{"compound": "trigonal HfSiC₂", "space_group": "P3m1", "system": "(112̄0)-oriented surface, slab thickness = 8.3 Å", "method": "DFT (r2SCAN)", "electron affinity [eV]": 2.83}
{"compound": "triclinic silicon dioxide", "space_group": "P1̄", "system": "silicon-site gallium (site 1 of 2), 1-in-12 replacement", "method": "DFT-PBE", "lattice parameter along the a axis [angstrom]": 5.120, "b-axis length [angstrom]": 7.563, "c [angstrom]": 7.643, "⟨dNN⟩ (dopant site, 4-fold coordination) [angstrom]": 1.826, "relative change in volume per atom [%]": 3.277}
{"compound": "VWSi4", "space_group": "C2/m", "method": "SevenNet-l3i5 (machine-learned potential)", "V/N [Å^3/atom]": 13.2}
{"compound": "trirutile magnesium antimonate", "measured": "a = 4.63, c = 9.21 Å (trirutile)", "method": "DFT (r2SCAN)", "lattice parameter along the a axis [angstrom]": 4.664, "c [angstrom]": 9.261}